DFT results

| Compound | Symmetry | Method | Remark | Result |
|---|---|---|---|---|
| LiCe2ZnIn2 | P-6m2 | PET-OMat-S (machine-learned potential) | without LO-TO splitting | ω$_{max}$(Γ) 326 cm⁻¹ |
| Sr2HfPbO6 | Fm-3m | DFT-r2SCAN | - | crystal density 7.547 g/cm³; average nearest-neighbor distance 2.230 Å; lattice parameter a 8.331 Å; average nearest-neighbor distance at the 6-coordinate Pb site 2.125 Å |